Within DFT (PBE), Ti2C (Fd-3m) (+3% biaxial strain in the (001) plane) is found to have a DOS within ~0.4 eV of EF of 0.587 states/eV per atom, a total energy per atom referenced to zero strain of 13.58 meV/atom and an avg. in-plane stress (+ = tension) of 5.293 GPa.
Ge2InSbTe5 (P-3m1) (P-3m1 order with 33% unlike pairs) was studied in DFT-LDA, where its DOS within ~0.4 eV of EF equals 0.332 states/eV per atom and its energy per atom referenced to the P3m1 atomic arrangement equals 1.602 meV/atom.